DFT results

At the r²SCAN level, monoclinic Co₃ZrGe₄ (space group #6) shows an average Co-site bond length (first coordination sphere) of 2.592 Å.
At the r²SCAN level, monoclinic cobalt monosilicide (space group #12) shows an average Co-site bond length (first coordination sphere) of 2.404 Å.